DFT results

When As2S3 (phase not stated) is measured, the formation enthalpy is -20 kcal/mol (298 K). Within r2SCAN+rVV10, anorpiment (arsenious sulfide) is found to have a formation energy from the elements of -0.2 eV/atom.
Within r2SCAN, Bi6WO12 [R-3] is found to have a formation energy from the elements of -1.5 eV/atom.
NiGe(BO3)2 [R-3] was studied in HSE06, where its formation energy from the elements equals -2.1 eV/atom.
Experimentally, MgMoO4 (C2/m) has a formation enthalpy of -335.5 kcal/mol (298 K). Within r2SCAN+U, β-magnesium molybdate is found to have a formation energy from the elements of -2.4 eV/atom.